Sc4ZrCu (P4/mmm), neutral O interstitial, 24-atom cell, from the pure elements by DFT-LDA (remark: doubtful: it includes the strain energy of another functional's geometry) => formation energy -6.72 eV
Y2Sc4InN7 (Imm2), neutral In-on-Y antisite (site 2 of 2), 28-atom cell, from the pure elements by HSE (remark: doubtful: it includes the strain energy of another functional's geometry) => formation energy 4.05 eV